Computed values

Formula, Case, Theory, Remark, Potential energy change ΔE_pot from the resting slab and far-off projectile [eV]
"amorphous SiO₂ bearing F, in a rearranged configuration", "one impact of a neutral 25 eV F atom, incident along the normal, on a line that passes 0.56 Å from F 1.4 Å below the top and 0.92 Å from Si 2.3 Å below the top, slab at 0 K, at the moment of the greatest force on the projectile", PBEsol on r2SCAN geometries, "not checked against measurements; one trajectory, not a mean; a learned potential made the glass", 9.43
rearranged amorphous Si₃N₄ with NH₂ and NH groups, "one impact of a neutral 5 eV H atom, incident along the normal, aimed at a point 0.1 Å from the highest Si atom, on a line that passes 0.60 Å from H 0.7 Å above the top and 0.66 Å from N at the top, slab at 0 K, at the moment of the greatest force on the projectile", PBEsol on r2SCAN geometries, "not checked against measurements; one trajectory, not a mean; a learned potential made the glass", 2.00
"hydroxylated monoclinic HfO2(001), with 7.6 bridging OH per nm², after adding 7.6 HF per nm²", "one impact of a neutral 25 eV Ar atom, incident along the normal, on a line that passes 1.80 Å from H 0.1 Å above the top and 0.96 Å from F 0.9 Å below the top, slab at 0 K, at the moment of the greatest force on the projectile", r2SCAN+rVV10 on r2SCAN geometries, "not checked against measurements; one trajectory, not a mean", 8.91
monolayer of WSe2, "one impact of a neutral 35 eV Ar atom, incident along the normal, aimed at a point 0.1 Å from the highest atom, which is Se, on a line that passes 0.10 Å from Se at the top and 1.81 Å from W 1.7 Å below the top, slab at 0 K, at the moment of the greatest force on the projectile", RPBE on r2SCAN geometries, "not checked against measurements; one trajectory, not a mean", 24.06